binary-encounter-Bethe (BEB) theory on G0W0 levels//ωB97X-D3(BJ) predicts that gaseous BaF2 (name: barium difluoride) (remark: not checked against measurements; too low, as an outer core shell is left out) has an electron energy at the peak of the ionization cross section of 88 eV.

binary-encounter-Bethe (BEB) theory on G0W0 levels//ωB97X-D3(BJ) gives gaseous SeH(SMe) (name: hydrido(methanethiolato)selenium) (remark: not checked against measurements) an electron energy at the peak of the ionization cross section of 61 eV.

binary-encounter-Bethe (BEB) theory on G0W0 levels//ωB97X-D3(BJ) predicts that gaseous GaMe(OSiMe3) (name: methyl(trimethylsiloxo)gallium) (remark: not checked against measurements) has an electron energy at the peak of the ionization cross section of 72 eV.

binary-encounter-Bethe (BEB) theory on G0W0 levels//ωB97X-D3(BJ) predicts that gaseous SnMe3(SiCl3) (name: trimethyl(trichlorosilyl)tin) (remark: not checked against measurements) has an electron energy at the peak of the ionization cross section of 66 eV.